PET-OMat-S (machine-learned potential) gives PdAu6Ga in I4/mmm a G_Hill of 14.09 GPa, an aggregate Young's modulus Y (VRH) of 40.81 GPa, a single-crystal elastic constant C11 of 146.2 GPa, a single-crystal elastic constant C12 of 137.4 GPa, a single-crystal elastic constant C13 of 118.9 GPa and a single-crystal elastic constant C33 of 139.1 GPa. r²SCAN gives U4Ir4TlIn in P4/m a net spin moment of 0.8 μB per atom. SevenNet-0 (machine-learned potential) gives KUF6 in R-3 a G_Hill of 3.25 GPa, an aggregate Young's modulus Y (VRH) of 9.06 GPa, a single-crystal elastic constant C11 of 24.64 GPa, a single-crystal elastic constant C12 of 15.07 GPa, a single-crystal elastic constant C13 of 6.38 GPa and a single-crystal elastic constant C33 of 25.01 GPa. PBEsol+SOC gives Sc5CoGa4 in P4/mmm (-3% biaxial strain in the (001) plane) a DOS near EF (about ±0.2 eV) of 0.478 states/eV per atom, a largest local spin magnetic moment μ_spin of 0.708 μB and a magnitude of the largest atomic orbital magnetic moment of 0.033 μB. r2SCAN+D3(BJ) predicts that ordered Al4.5In1.5N in P-3m1 has a DOS near EF (about ±0.4 eV) of 0.320 states/eV per atom. PBEsol gives CoPdCu in Imm2 a net spin moment of 0.7 μB per atom. TPSS predicts that TaNb3Co4P4 in Pm has a DOS near EF (about ±0.4 eV) of 0.696 states/eV per atom. HSE06 gives CaCuCl4 in I4/mcm a unit-cell parameter a of 6.701 Å, a c-axis lattice parameter of 12.42 Å, a D_calc of 2.923 g cm⁻³ and an avg. NN distance rNN of 2.392 Å. SevenNet-l3i5 (machine-learned potential) predicts that MgCoZn4O6 in P3 has a V/N of 12 Å^3/atom. HSE06 gives Pb2HgS2Cl2 in C2/m (+3% biaxial strain in the (001) plane) a unit-cell parameter a of 14.68 Å, a unit cell dimension b of 4.404 Å, a c-axis lattice parameter of 9.309 Å, a D_calc of 5.229 g cm⁻³, an avg. NN distance rNN of 2.626 Å and a minimum first-shell distance around Cl of 2.939 Å. PBEsol gives CoNi2 in C2/m (-2% uniaxial strain along [010]) a largest Ni–ligand distance in the first coordination shell of 2.495 Å and a mean transverse strain ε_trans of 0.758 %. Stillinger-Weber (force field) predicts that Cd4Hg2SeSTe4 in C222 (+1% biaxial strain in the (001) plane) has an energy relative to the unstrained structure of 1.321 meV atom⁻¹ and an average of the two in-plane principal stresses (tension taken as positive) of 0.674 GPa.